Q: What does LC-ωPBE-D3(BJ)/SMD//B3LYP-D4 with no outer waters and a literature proton hydration energy give for the aqueous equilibrium [Zr(OH)3(H2O)3]⁺ ⇌ [Zr(OH)4(H2O)2] + H⁺ (remark: the same calculation in ωB97M-V/SMD missed its lab check; the method's mean absolute error on like measurements is 4.1 log units)?
A: The −log Ka at 25 °C is 6.1.

Task: estimate the ωB97M-V/SMD//B3LYP-D4 with 12 explicit outer waters result for H⁺ release from C₂H₂O₄ forming C₂HO₄⁻ in aqueous medium (ligand, in any protonation state: oxalate) (remark: the method's mean absolute error on like measurements is 1.1 log units).
Answer: −log Ka at 25 °C 0.9 and standard Gibbs energy of reaction (ΔrG°) at 25 °C 5.0 kJ/mol